DFT results

According to PBEsol, tetragonal BaZrCu (P4/nmm) (constrained to the BaZrPt lattice) (remark: doubtful) has a Drude plasma energy (along c) of 2.447 eV. According to PBEsol, hexagonal Sr2NiCuSb2 (P-6m2) (remark: doubtful) has a Drude plasma energy (along c) of 0.684 eV and a resistivity times mean free path, ρλ (along c) of 143.8 10⁻¹⁶ Ω m². According to PBEsol, rhombohedral BaAu2Sn (R-3m) (remark: doubtful) has a Drude plasma energy (along c) of 1.840 eV. At the r²SCAN level, trigonal MgYSiGe2 (P3m1) (remark: doubtful) shows a Drude plasma energy (along c) of 0.966 eV and a resistivity times mean free path, ρλ (along c) of 361.6 10⁻¹⁶ Ω m². At the PBEsol level, BaYZn2Ge2 (P-3m1) (on the lattice of BaCaZn2Ge2) (remark: doubtful) shows a Drude plasma energy (along c) of 1.743 eV and a resistivity times mean free path, ρλ (along c) of 55.44 10⁻¹⁶ Ω m². According to PBEsol, tetragonal Zr2AuCu (P4/mmm) has a Drude plasma energy (along c) of 4.924 eV, a resistivity times mean free path, ρλ (mean over directions) of 10.15 10⁻¹⁶ Ω m², a resistivity times mean free path, ρλ (in the basal plane) of 12.02 10⁻¹⁶ Ω m², a resistivity times mean free path, ρλ (along c) of 7.746 10⁻¹⁶ Ω m², a Poisson's ratio (Hill average) of 0.428 and a longitudinal speed of sound in a polycrystal of 4.070 km/s. At the r²SCAN level, tetragonal MoCuPt (I4mm) (remark: doubtful) shows a Drude plasma energy (along c) of 4.123 eV. According to PBEsol, tetragonal RhPdZnGa (P4mm) (remark: doubtful) has a Drude plasma energy (along c) of 4.651 eV. At the PBEsol level, orthorhombic AgScZr2 (Pmm2) shows a Drude plasma energy (along c) of 3.256 eV, a resistivity times mean free path, ρλ (mean over directions) of 12.56 10⁻¹⁶ Ω m², a resistivity times mean free path, ρλ (in the basal plane) of 11.34 10⁻¹⁶ Ω m², a resistivity times mean free path, ρλ (along c) of 16.01 10⁻¹⁶ Ω m², a Poisson's ratio (Hill average) of 0.321 and a longitudinal speed of sound in a polycrystal of 4.595 km/s. According to PBEsol, tetragonal TaZn2 (I4/mmm) has a Drude plasma energy (along c) of 3.300 eV, a resistivity times mean free path, ρλ (mean over directions) of 13.59 10⁻¹⁶ Ω m², a resistivity times mean free path, ρλ (in the basal plane) of 10.60 10⁻¹⁶ Ω m², a resistivity times mean free path, ρλ (along c) of 31.18 10⁻¹⁶ Ω m², a Poisson's ratio (Hill average) of 0.291 and a longitudinal speed of sound in a polycrystal of 4.556 km/s. According to r²SCAN, trigonal In2GaTe3 (P-3m1) ((0001) plane strained biaxially by -2%) (remark: doubtful) has a Drude plasma energy (along c) of 5.700 eV and an energy relative to the unstrained cell of 4.982 meV/atom. At the PBEsol level, hexagonal strontium disilicide (P6_3mc) (constrained to the BaSi2 lattice) (remark: doubtful) shows a Drude plasma energy (along c) of 2.175 eV and a resistivity times mean free path, ρλ (along c) of 69.64 10⁻¹⁶ Ω m². According to PBEsol, Ga2AlN2As (P3m1) (remark: doubtful) has a Drude plasma energy (along c) of 2.982 eV and a resistivity times mean free path, ρλ (along c) of 31.88 10⁻¹⁶ Ω m². At the r²SCAN level, MgYNi2P2 (P-3m1) (remark: doubtful: two programs disagree under PBEsol) shows a Drude plasma energy (along c) of 1.681 eV and a resistivity times mean free path, ρλ (along c) of 68.62 10⁻¹⁶ Ω m². According to r²SCAN, rhombohedral Nb2B (R3m) (remark: doubtful) has a Drude plasma energy (along c) of 1.758 eV and a resistivity times mean free path, ρλ (along c) of 40.77 10⁻¹⁶ Ω m². At the r2SCAN+rVV10 level, WPtAu (I4mm) (remark: doubtful) shows a Drude plasma energy (along c) of 5.007 eV. At the r2SCAN+D3(BJ)-ATM level, hexagonal BaZnCu (P-6m2) (constrained to the BaAuCu lattice) (remark: doubtful) shows a Drude plasma energy (along c) of 4.286 eV. At the PBEsol level, trigonal BaMgAu2Ga2 (P-3m1) (remark: doubtful) shows a Drude plasma energy (along c) of 1.257 eV and a resistivity times mean free path, ρλ (along c) of 139.7 10⁻¹⁶ Ω m². According to PBEsol, tetragonal RuPtNi2Ge2 (P4mm) has a Drude plasma energy (along c) of 2.888 eV, a resistivity times mean free path, ρλ (mean over directions) of 17.43 10⁻¹⁶ Ω m², a resistivity times mean free path, ρλ (in the basal plane) of 18.81 10⁻¹⁶ Ω m², a resistivity times mean free path, ρλ (along c) of 15.21 10⁻¹⁶ Ω m² and a Poisson's ratio (Hill average) of 0.401. According to r²SCAN, tetragonal CaRhNiGa2 (I-4m2) (remark: doubtful) has a Drude plasma energy (along c) of 5.334 eV and a resistivity times mean free path, ρλ (along c) of 11.69 10⁻¹⁶ Ω m². At the r²SCAN level, HfZr2Cu (P4/mmm) (remark: doubtful) shows a Drude plasma energy (along c) of 2.806 eV, a resistivity times mean free path, ρλ (mean over directions) of 19.09 10⁻¹⁶ Ω m² and a resistivity times mean free path, ρλ (along c) of 28.71 10⁻¹⁶ Ω m². According to r²SCAN, VCuAl (I4mm) (on the lattice of TaCuAl) (remark: doubtful) has a Drude plasma energy (along c) of 1.755 eV. At the PBEsol level, RuCoNiAl3 (P4mm) (remark: doubtful) shows a Drude plasma energy (along c) of 3.393 eV. According to r²SCAN, BaScZn2Ge2 (P-3m1) (remark: doubtful) has a Drude plasma energy (along c) of 2.265 eV and a resistivity times mean free path, ρλ (along c) of 35.60 10⁻¹⁶ Ω m².